Calculated properties

rhombohedral Zr3NbC4 (R-3m, No. 166); r²SCAN, for the best-conducting or the mean polarisation (remark: above a zero of ε1 at 1.25 eV that is too damped to count); energy of the first plasmon for the polarisation of highest conductivity or averaged over polarisations: 16.73 eV
hexagonal TaNi6In (P63/mmc, No. 194); r²SCAN, for the best-conducting or the mean polarisation (remark: above a zero of ε1 at 0.18 eV that is too damped to count); energy of the first plasmon for the polarisation of highest conductivity or averaged over polarisations: 14.66 eV